crystal  symmetry  theory  remark  result  observed
rhombohedral Sc3N2  R-3m  DFT (r2SCAN)  -  elongation of the equilibrium shape 1; flatness of the equilibrium shape 1.18; mean surface energy of the equilibrium shape 1.337 J/m²; formation energy of a 5 nm particle -1.571 eV per atom  -
cubic La3GaBr3  Pm-3m  r2SCAN+rVV10  -  elongation of the equilibrium shape 1; flatness of the equilibrium shape 1; mean surface energy of the equilibrium shape 0.581 J/m²; formation energy of a 5 nm particle -1.438 eV per atom  -
Mn6RhPt  P4/mmm  DFT (r2SCAN)  -  elongation of the equilibrium shape 1; flatness of the equilibrium shape 1.05; mean surface energy of the equilibrium shape 1.758 J/m²; formation energy of a 5 nm particle -0.190 eV per atom; sphericity of the equilibrium shape 0.93  -
orthorhombic HfTaGe  Pnma  r2SCAN+rVV10  -  elongation of the equilibrium shape 1; flatness of the equilibrium shape 1.042; share of the equilibrium shape on its main form of face 30 %; mean surface energy of the equilibrium shape 2.56 J/m²; formation energy of a 5 nm particle -0.303 eV per atom; sphericity of the equilibrium shape 0.95  -
tetragonal LiIrSn4  I4/mcm  r2SCAN+rVV10  -  elongation of the equilibrium shape 1; flatness of the equilibrium shape 1.2; share of the equilibrium shape on its main form of face 20 %; mean surface energy of the equilibrium shape 0.88 J/m²; formation energy of a 5 nm particle -0.172 eV per atom; sphericity of the equilibrium shape 0.96  -
bixbyite In2O3  Ia-3  DFT (r2SCAN)  -  elongation of the equilibrium shape 1; flatness of the equilibrium shape 1; share of the equilibrium shape on its main form of face 99 %; mean surface energy of the equilibrium shape 1.016 J/m²; formation energy of a 5 nm particle -1.733 eV per atom; sphericity of the equilibrium shape 0.85  -
monoclinic TiSe3  P21/m  r2SCAN+D4  -  elongation of the equilibrium shape 2.76; flatness of the equilibrium shape 1.55; share of the equilibrium shape on its main form of face 39 %; mean surface energy of the equilibrium shape 0.25 J/m²; formation energy of a 5 nm particle -0.912 eV per atom; sphericity of the equilibrium shape 0.77  -
beta-ZnC2O4  -  r2SCAN+rVV10  -  elongation of the equilibrium shape 2.941; flatness of the equilibrium shape 1.05; share of the equilibrium shape on its main form of face 45 %; mean surface energy of the equilibrium shape 0.51 J/m²; formation energy of a 5 nm particle -1.322 eV per atom; sphericity of the equilibrium shape 0.77  -
tetragonal Cs3Ta(O2)4  I-42m  r2SCAN+rVV10  -  elongation of the equilibrium shape 1; flatness of the equilibrium shape 1.07; share of the equilibrium shape on its main form of face 51 %; mean surface energy of the equilibrium shape 0.41 J/m²; formation energy of a 5 nm particle -1.574 eV per atom; sphericity of the equilibrium shape 0.95  -
cubic Si  Ia-3  DFT (r2SCAN)  with most of the surface rearranged  elongation of the equilibrium shape 1; flatness of the equilibrium shape 1; mean surface energy of the equilibrium shape 1.137 J/m²; formation energy of a 5 nm particle 0.349 eV per atom; sphericity of the equilibrium shape 0.96  Si (Fd-3m): surface energy = 1.24 J/m²
Cs3Mg2Cl7  I4/mmm  r2SCAN+rVV10  -  elongation of the equilibrium shape 1; flatness of the equilibrium shape 2.03; share of the equilibrium shape on its main form of face 52 %; mean surface energy of the equilibrium shape 0.23 J/m²; formation energy of a 5 nm particle -2.277 eV per atom; sphericity of the equilibrium shape 0.81  -
orthorhombic CaNb3O6  Immm  r2SCAN+rVV10  -  elongation of the equilibrium shape 1.402; flatness of the equilibrium shape 1.39; share of the equilibrium shape on its main form of face 66 %; mean surface energy of the equilibrium shape 1.11 J/m²; formation energy of a 5 nm particle -2.813 eV per atom; sphericity of the equilibrium shape 0.84  -